Computed values

HSE06+D3(BJ) run on substitutional W on the Hf site near the interface of amorphous HfO2 on monolayer WS2, 5.7 Å into the amorphous HfO2 from interface 1, at a site bonded to 6 O (remark: one site in one model; this method missed its lab check) finished: one third of the trace of the 183W hyperfine tensor A, atom with the most spin, charge state +1 = -82.6 MHz
HSE06 run on W substituting for Zn, with H added, near the a-Al2O3/a-InGaZn4O7 interface, 6.9 Å into the amorphous InGaZn4O7 from interface 1 (remark: one site in one model; this method missed its lab check) finished: one third of the trace of the 183W hyperfine tensor A, atom with the most spin, charge state +4 = -10.6 MHz